First-principles data

hexagonal MgTe(10-10)/hexagonal CdS(11-20) stack by r2SCAN+rVV10 with HSE06 band edges => valence-band edge of MgTe above that of CdS 0.579 eV, conduction-band edge of MgTe above that of CdS 1.50 eV